[r²SCAN] TaRh5 [P-62m]: resistivity times mean free path, ρλ (along c) = 5.790 10⁻¹⁶ Ω m²
[LAK] CaAg5Ga [I-4m2]: density of states within about 0.2 eV of the Fermi level = 0.379 states/eV per atom
[vdW-DF3-opt2] HfTa4 [C2/m, monoclinic]: calculated band gap = 0.00 eV
[PBEsol] CsCl2 [C2/m, monoclinic]: formation energy = -1.45 eV/atom